Computed values

* F₃NSr₃ in #221, (210) surface, terminated by SrF₂ over Sr₂NF, from the bulk band edges: DFT (r2SCAN) ionization potential 2.4 eV
* Ba₆Cl₂O₁₂PtRu₂ in #164, (10-10) surface, terminated by Ba₃OCl over O, from the bulk band edges: DFT (r2SCAN) ionization potential 3.5 eV
* C₁₈La₁₁Mn₃ in #148, (11-20) surface, terminated by a half-occupied layer of La over 3 C, from the bulk band edges: DFT (r2SCAN) ionization potential 2.4 eV
* YBi(AsO4)2 in I-4m2, (101) surface, ending in Y over 2 O, from the bulk band edges: hybrid DFT (HSE06) ionization potential 6.1 eV